At the CCSD(T)//ωB97X-D3(BJ) level, IrOCl⁺ formation from gas-phase IrOCl<sub>2</sub> (e⁻ + IrOCl<sub>2</sub> → IrOCl⁺ + Cl + 2e⁻) (remark: not checked against measurements; some of this molecule's thresholds have a large triples correction) shows a thermochemical reaction threshold ΔE(0 K) of 12.91 eV.

At the DFT-r2SCAN level, an O atom (neighbours Ga at 1.82 Å (which has 4 O), Ga at 1.83 Å (3 O), Zn at 2.19 Å (4 O); 1.87 Å from the defect) at an O vacancy holding one H (charge 0; as H on metal; the missing O was bonded to 1 Ga and 2 Zn; nearest metals Zn at 1.5 Å, Zn at 2.1 Å, Ga at 2.7 Å, Ga at 3.0 Å and Ga at 3.4 Å) in amorphous Ga-Zn-O with Ga:Zn = 1:1 (remark: not checked against measurements; a learned potential made the glass; this form is never the stable one in HSE06) shows a ¹⁷O isotropic hyperfine coupling constant of -40.2 MHz, a smallest-magnitude principal value of the ¹⁷O hyperfine tensor of -27.2 MHz, a ¹⁷O hyperfine principal value (intermediate in magnitude) of -27.6 MHz and a largest-magnitude principal value of the ¹⁷O hyperfine tensor of -65.9 MHz.

At the r2SCAN on HSE06 geometries level, Al<sub>Ga</sub>–V<sub>Ga</sub> in InGaZnO<sub>4</sub> (indium gallium zinc oxide) (space group P2/m) (Ga and Zn ordered in rows, charge -2, spin 1/2, about Cs symmetry, nucleus: Ga with 4 O at 1.80 to 1.94 Å, 4.09 Å from the atom with the most spin, mean of 2 alike) shows a ⁶⁹Ga quadrupole coupling constant of -29.7 MHz and a net spin within the atom's Voronoi cell of 0.000 electrons.

At the rev-vdW-DF2 level, Hf/N-terminated HfN(100) with adsorbed CHCHCH (remark: the program warned about an electronic state) shows a net Bader charge of the adsorbate of -1.55 e, a change in work function due to adsorption of one adsorbate per 1.03 nm² of 0.46 eV and a wavenumber of the stiffest harmonic adsorbate mode of 2924 1/cm.

According to rev-vdW-DF2, the surface reaction TiF(ads) + H(ads) → Ti(ads) + HF(ads) on TiN(100), N/Ti-terminated (remark: a structure isn't fully relaxed; freeing the products takes more than this barrier; a reactant or product has no intact minimum) has a Ti-F separation at the saddle point for the dissociating bond of 3.28 angstrom, a F···H distance in the TS geometry (bond making) of 1.00 angstrom, a magnitude of the imaginary frequency at the transition state in the rigid-slab approximation of 33 1/cm, a net Bader charge of the adsorbate at the transition state of 0.41 e and a ΔZPE‡ (forward) of 0.07 eV.

At the r2SCAN-D4//ωB97X-D3(BJ) level, the gas-phase dissociative ionization e⁻ + SeMe(SH) → SeMe + SH⁺ + 2 e⁻ (remark: not checked against measurements) shows a thermochemical reaction threshold ΔE(0 K) of 12.75 eV.

At the r2SCAN+rVV10 on rescaled r2SCAN geometries level, O trapped at a vacancy in W (space group Im-3m) (O next to 5 W) (remark: not checked against measurements) shows a binding energy of interstitial oxygen to the vacancy excluding ZPE (positive for attraction) of 3.41 eV and an energy released when the vacancy captures an interstitial O atom (positive if exothermic, with r²SCAN zero-point correction) of 3.45 eV.

According to r2SCAN+rVV10//rev-vdW-DF2, the reaction Mo(C6H6)2* + O* → Mo(cyclo[CCHCHCHCHCH])(C6H6)* + OH* on Mo(110) (remark: this method puts whole depositions too far uphill) has a reaction energy at infinite separation of the adsorbed species of -2.69 eV.

At the transition-state theory on r2SCAN+rVV10 level, Mo(CO)6 adsorbed on a full inhibitor layer of acetylacetone (enol) (bound by Hacac + OH* → C5H7O2* + H2O; 3.6 per nm²) on amorphous Al2O3 with 7.2 OH per nm² (1.11 nm² cell) (remark: not checked against measurements; one patch of a glass that a learned potential made; the slab has a lower form; with estimated vibrations) shows an Arrhenius E<sub>des</sub> for intact molecular desorption at 250 °C of 0.37 eV, a log10 of the pre-exponential factor for molecular desorption in s⁻¹ at 250 °C of 16.4, a lg(k<sub>des</sub>/s⁻¹), molecular desorption, T = 150 °C of 12.0 and a lg(k<sub>des</sub>/s⁻¹), molecular desorption, T = 250 °C of 12.8.

At the rev-vdW-DF2//r2SCAN+rVV10 level, the etch step *Ti + *Cl → TiCl(g) (the Ti is an adatom, and takes Cl from the terrace) on Ti(0001) with 0.8 Cl per nm² on its terrace (1.19 nm² cell) (remark: not checked against measurements; its electronic state is in doubt; r2SCAN+rVV10's magnetism here may be an artefact) shows a surface reaction energy before product desorption of 0.08 eV.

At the ωB97M-V//ωB97X-D3(BJ) level, the dissociation of CHClBr⁻ into CClBr⁻ and H in the gas phase (remark: not checked against measurements) shows a dissociation energy at 0 K of 3.49 eV.

At the ωB97M-V//ωB97X-D3(BJ) level, the gas-phase dissociation W(CO)4(NCMe) → W(CO)4 + MeCN (NCMe: acetonitrile) (remark: not checked against measurements) shows a ΔE<sub>diss</sub>(0 K) of 1.55 eV.

At the DD-PBE0 on r2SCAN geometries level, Sr dissolved interstitially in low-k organosilicate glass (SiCOH) with two CH3 groups for every three Si (Fermi level at mid-gap) (remark: not checked against measurements; the glass is a bond-switching model) shows a most stable charge state of 2 e.

At the DFT-HSE06 level, O vacancy near the amorphous Al<sub>2</sub>O<sub>3</sub>/amorphous InGa<sub>3</sub>Zn<sub>2</sub>O<sub>8</sub> interface (2.0 Å into the amorphous Al2O3 from interface 1) (remark: one site in one model; one charge is only metastable; includes a wider rearrangement of the stack; an unsure charge correction; a lower structure may be missing; this method missed its lab check) shows a +2/+1 CTL referenced to the VBM of amorphous InGa<sub>3</sub>Zn<sub>2</sub>O<sub>8</sub> of 4.21 eV and a +2/0 CTL referenced to the VBM of amorphous InGa<sub>3</sub>Zn<sub>2</sub>O<sub>8</sub> of 3.36 eV.

At the rev-vdW-DF2 level, Ti_3 on Si(100)-(2×1) fully terminated by H at one H per dimer atom (lowest form found, including any reaction with the surface) (remark: the same calculation in r2SCAN+rVV10 missed its lab check; an atom lies within the surface; it reacts with the surface, and a lower structure may well be missing) shows an energy gain per atom on clustering of isolated adatoms (positive if clustering is favorable) of 1.40 eV, an E/atom above the bulk metal of 0.67 eV and a per-atom atomisation energy of the adsorbed cluster into gas-phase atoms, leaving the clean slab of 4.72 eV.

According to r2SCAN on HSE06 geometries, the P<sub>O</sub> defect in periclase (magnesium monoxide) (charge +1, spin 1, about D3d symmetry, nucleus: P with 6 Mg at 2.35 Å, part of the defect and with the most spin) has a net spin within the atom's Voronoi cell of 1.127 electrons.

At the DFT-r2SCAN level, the Si<sub>i</sub> defect in β-trisilicon tetranitride (charge +2) (remark: such values missed their lab check) shows an initial-state N 1s core-level binding energy shift relative to the pristine crystal for an atom 3.1 Å from the defect center of 1.24 eV.

According to rev-vdW-DF2, Al(N(CH3)2)2(Me-amd) adsorbed on Al-terminated θ-CuAl2(001) (Me-amd: N,N'-dimethylacetamidinate) (remark: this method missed its lab check) has a binding energy to the surface (negative if bound) of -2.57 eV and a formation energy referenced to solid Al and gas-phase CH<sub>4</sub>, NH<sub>3</sub> and H<sub>2</sub> of 4.14 eV.

At the ωB97M-V without VV10//ωB97X-D3(BJ) level, gaseous Ru(O)H (name: hydridooxoruthenium) shows a dipole moment μ of 3.61 D.

According to B3LYP-D4/C-PCM with no outer waters, C<sub>3</sub>H<sub>4</sub>N<sub>2</sub> dissolved in water (singlet, protonated at ring N; ligand, in any protonation state: pyrazole) has a N–H bond length of the H with the most positive partial charge of 1.018 angstrom and a vibrational ZPE of 186.8 kJ mol⁻¹.

At the DFT (LDA) level, HfO<sub>2</sub> (Pca2₁) doped with Ti at 6.25% of the cation sublattice ((001) film at +2% biaxial strain, one quasi-random Hf30Ti2O64 cell) (remark: not checked against measurements) shows an a-axis length of 5.273 angstrom, a cell length b of 5.057 angstrom and a lattice parameter c of 4.925 angstrom.

According to r2SCAN ΔSCF on r2SCAN+rVV10 geometries, a C atom (bonded to 2 C and S) of intact adsorbed PhSH on Ru(0001)-p(2×2)-O (θ = 1/4, hcp sites) (coverage 0.99 per nm²) (remark: its lab check passed, but had no case like this; at best metastable, as a reacted form is lower) has a binding energy of the C 1s photoemission line (zero at the Fermi level, calibrated using one measured line) of 284.75 eV.

According to DFT-r2SCAN, diffusion of the Ni self-interstitial along the metastable form of the coincidence interface of Si-terminated NiSi2(111) with N-terminated TiN(111) (matched at 7:12 surface cells, rotated by 10.9°, TiN strained by -2.8% and -2.8%) (remark: this method missed its lab check; an idealized interface; the defect's lowest form includes an antisite, and might come apart; the clean interface may be only metastable) has a barrier height for diffusive migration along [-101] of 1.90 eV and a barrier height for diffusive migration along [1-21] of 1.90 eV.

According to TASK, an O vacancy near the (0001)-oriented 4H-SiC/Al<sub>2</sub>O<sub>3</sub> interface (1.8 Å into the amorphous Al2O3 from interface 2, the C face, (000-1), of 4H-SiC against Al2O3, at a site bonded to 3 Al) (remark: one site in one model; the same calculation in HSE06 missed its lab check) has an effective correlation energy U for defect charge q = 0 of 1.74 eV.